Compound & Space group & Case & Method & Remark & Result & measured \\
\hline
SnCdCuAgSe2S2 & C2 & 1 + 1 superlattice & GGA-PBEsol & - & spectral reflectance at 589 nm 22.58 %; index of refraction at 589 nm 2.580; absorption index k at 589 nm 0.716; index of refraction at 193 nm 1.896; absorption index k at 193 nm 1.928 & - \\
ordered Zr1.5Ti1.5Sn & P-3m1 & 2 + 2 superlattice & r²SCAN & - & spectral reflectance at 589 nm 53.41 %; index of refraction at 589 nm 2.962; absorption index k at 589 nm 3.120; index of refraction at 193 nm 1.635; absorption index k at 193 nm 2.504 & - \\
rhombohedral NbKO3 & R3m & - & HSE & doubtful: two programs disagree under PBEsol & spectral reflectance at 589 nm 12.91 %; index of refraction at 193 nm 2.449; absorption index k at 193 nm 1.149 & NbKO3 (Amm2): refractive index = 2.33 (at 633 nm) \\
ZrPdPtGe2 & I-4m2 & - & r²SCAN & - & spectral reflectance at 589 nm 50.86 %; index of refraction at 589 nm 2.981; absorption index k at 589 nm 2.901; index of refraction at 193 nm 1.865; absorption index k at 193 nm 2.015 & - \\
AgBi & Pmma & - & mBEEF & - & spectral reflectance at 589 nm 69.06 %; absorption index k at 589 nm 4.148; index of refraction at 193 nm 0.785; absorption index k at 193 nm 1.965 & - \\
AgCuTh2AsPO2 & Pmm2 & 1 + 1 superlattice & GGA-PBEsol & - & spectral reflectance at 589 nm 46.23 %; index of refraction at 589 nm 4.542; absorption index k at 589 nm 1.752; index of refraction at 193 nm 2.191; absorption index k at 193 nm 1.862 & - \\
MnPtSe2S2 & Cm & 1 + 1 superlattice & rev-vdW-DF2 & - & spectral reflectance at 589 nm 50.62 %; index of refraction at 589 nm 3.706; absorption index k at 589 nm 2.805; index of refraction at 193 nm 1.542; absorption index k at 193 nm 1.356 & - \\
CoRuNb & P63/mmc & - & r²SCAN & - & spectral reflectance at 589 nm 61.24 %; index of refraction at 589 nm 5.505; absorption index k at 589 nm 3.807; index of refraction at 193 nm 1.137; absorption index k at 193 nm 2.962 & - \\